At the vdW-DF level, SnAl2 (space group Pnnm) (remark: doubtful: it relaxed to a cell whose proportions differ from the given one's by over 8%) shows an electronic DOS in a window of about ±0.2 eV centered on the Fermi energy of 0.488 states/eV per atom.